{"compound": "beta-Si3N4", "space_group": "P63/m", "system": "Sn on Si's site, charge -1, spin 1/2, about Cs symmetry, nucleus: Si with 4 N at 1.71 to 1.73 Å, 5.88 Å from the atom with the most spin, mean of 2 alike", "method": "DFT-HSE06", "remark": "this charge is never the stable one; the isotropic part lacks core polarization", "isotropic ²⁹Si hyperfine parameter A_iso [MHz]": -6.85, "axial component b of the ²⁹Si hyperfine tensor (A∥ = a + 2b) [MHz]": -0.32}
{"compound": "3C-SiC", "space_group": "F-43m", "system": "interstitial H, 3C polytype, charge 0, spin 1/2, about Cs symmetry, nucleus: Si with 4 C at 1.87 to 1.90 Å, 2.71 Å from the atom with the most spin, mean of 3 alike", "method": "DD-PBE0 on HSE06 geometries", "remark": "this charge is never the stable one; the cell is far too small for this state; the isotropic part lacks core polarization", "isotropic ²⁹Si hyperfine parameter A_iso [MHz]": -6.04, "axial component b of the ²⁹Si hyperfine tensor (A∥ = a + 2b) [MHz]": -0.54}
{"compound": "diamond cubic Si", "space_group": "Fd-3m", "system": "Sb on Si's site next to interstitial Si, charge 0, spin 1/2, about Cs symmetry, nucleus: Si with 3 Si at 2.30 to 2.34 Å and 1 Sb at 2.45 Å, part of the defect, 2.45 Å from the atom with the most spin", "method": "DFT-HSE06", "remark": "the isotropic part lacks core polarization", "isotropic ²⁹Si hyperfine parameter A_iso [MHz]": 8.45, "axial component b of the ²⁹Si hyperfine tensor (A∥ = a + 2b) [MHz]": -1.07}
{"compound": "sinoite (N2OSi2)", "system": "phosphorus incorporated on the silicon sublattice, charge 0, spin 1/2, about C1 symmetry, nucleus: Si with 1 O at 1.62 Å and 3 N at 1.71 to 1.73 Å, 3.02 Å from the atom with the most spin", "method": "DFT-HSE06", "remark": "this charge is never the stable one; the isotropic part lacks core polarization", "isotropic ²⁹Si hyperfine parameter A_iso [MHz]": -29.7, "axial component b of the ²⁹Si hyperfine tensor (A∥ = a + 2b) [MHz]": -2.02}
{"compound": "α-quartz O2Si", "space_group": "P3_221", "system": "boron-tin pair (B_Si–Sn_Si), charge 0, spin 1/2, about C1 symmetry, nucleus: Si with 4 O at 1.60 to 1.62 Å, 3.44 Å from the atom with the most spin", "method": "DFT-HSE06", "remark": "the isotropic part lacks core polarization", "isotropic ²⁹Si hyperfine parameter A_iso [MHz]": 1.05, "axial component b of the ²⁹Si hyperfine tensor (A∥ = a + 2b) [MHz]": -0.29}
{"compound": "zinc-blende GeSi", "system": "phosphorus-vacancy pair (P_Ge–V_Si), an ordered alloy, charge -2, spin 1/2, about Cs symmetry, nucleus: Si with 4 Ge at 2.40 to 2.44 Å, 4.44 Å from the atom with the most spin, mean of 2 alike", "method": "r2SCAN on HSE06 geometries", "remark": "rough, as it's sensitive to the k-mesh; the isotropic part lacks core polarization", "isotropic ²⁹Si hyperfine parameter A_iso [MHz]": -13.3, "axial component b of the ²⁹Si hyperfine tensor (A∥ = a + 2b) [MHz]": -1.85}
{"compound": "hafnon (HfO4Si)", "system": "nitrogen incorporated on the oxygen sublattice, charge +2, spin 1/2, about C1 symmetry, nucleus: Si with 4 O at 1.60 to 1.77 Å, 2.57 Å from the atom with the most spin", "method": "PBEsol on HSE06 geometries", "remark": "a lower, rearranged state exists; the isotropic part lacks core polarization", "isotropic ²⁹Si hyperfine parameter A_iso [MHz]": -23.6, "axial component b of the ²⁹Si hyperfine tensor (A∥ = a + 2b) [MHz]": -3.50}